DFT results

At the SevenNet-l3i5 (machine-learned potential) level, In5P3As2 (space group R3m) shows a C$_{44}$ of 25.35 GPa.
At the PET-OMat-S (machine-learned potential) level, TaS$_{4}$ (space group P4/mcc) shows a C$_{44}$ of 41.73 GPa, a Poisson's ratio (Voigt–Reuss–Hill average) of 0.164, a longitudinal sound speed in the polycrystalline material of 4.826 km/s, an isotropic aggregate V$_{S}$ of 3.059 km/s and a Debye temperature Θ$_{D}$ from the average sound velocity of 378.3 K.